Computed values

H2SeCl (P1), at 8 GPa | LDA | min. optical phonon freq. at Γ (imag. as negative): 45.94 1/cm